RPBE on rescaled r²SCAN geometries predicts that a free-standing (110) slab, 1.06 nm thick, of cubic IrAl [Pm-3m, #221] (thickness of 5 atomic planes) has a g(EF), electronic density of states per atom at the Fermi level of 0.414 states/(eV atom).